Calculated properties

When SiHCl3 adsorbed on Si-terminated CoSi2(111) precovered with 2.7 Me-amd per nm² (1.49 nm² cell, Me-amd: N,N'-dimethylacetamidinate) is calculated with rev-vdW-DF2 (remark: the layer has a lower arrangement that the search missed), the max. Cl-Si bond length (adsorbate) is 2.06 Å and the adsorbate Si–H bond length is 1.48 Å.

When SiHCl₃ adsorbed on the Ru/Si-terminated (110) facet of RuSi with CsCl-type structure at an O precoverage of 12.3 per nm² (supercell area of 0.97 nm²) is calculated with rev-vdW-DF2 (remark: the surface itself rearranges; the layer rearranges into a lower form than its reference; the layer has a lower arrangement that the search missed; the search may have missed a lower arrangement of the layer; may include a further rebuilding of the surface), the max. Cl-Si bond length (adsorbate) is 2.06 Å and the adsorbate Si–H bond length is 1.47 Å.